Calculated properties

AgCd2BS4 [Pmn21], (010) face by r²SCAN → ionization potential 6.51 eV